DFT results

Crystal	Case	Method	Remark	Defect-induced initial-state Si 2p core-level shift for one atom 0.0 Å from the defect center [eV]	Defect-induced initial-state Si 2p core-level shift for one atom 2.3 Å from the defect center [eV]	Defect-induced initial-state Si 2p core-level shift for one atom 2.4 Å from the defect center [eV]	Defect-induced initial-state Si 2p core-level shift for one atom 2.5 Å from the defect center [eV]	Change in O 1s binding energy on introducing the defect (initial-state model, single atom, lower in value of 2 kinds of site 3.5 Å from the defect centre) [eV]	Defect-induced O 1s BE shift without final-state effects (one atom 3.5 Å from the defect center, higher signed value of the 2 site types there) [eV]
SiO2/Si(001)	Si dangling bond (backed by three Si) (charge -1; 0.5 Å into the Si from the interface; nearest its centre are Si at 0.0 Å, Si at 2.3 Å and Si at 2.4 Å) in a stack	PBEsol on HSE06 geometries	atoms' shifts narrowly missed their lab check; one small model of the interface	-1.02	-0.46	-0.50	-0.56	-0.49	-0.35